DFT results

formula, case, method, substitution energy [eV]
A15 Nb₃Au, "point defect Rh_Au, site fraction 1/8", HSE06, -1.3